DFT results

r2SCAN+rVV10 gives wurtzite AlN alloyed with Ca and Si at 16.7% and 16.7% of the cation sites, respectively ((0001) film, εxx = εyy = -1%, single SQS cell (Al₃₂Ca₈Si₈N₄₈), single ferroelectric domain) (remark: not checked against measurements) a piezoelectric tensor component e31 of -0.67 C/m2, a piezoelectric tensor component e15 of -0.44 C/m2 and an e31,f of -0.95 C/m2.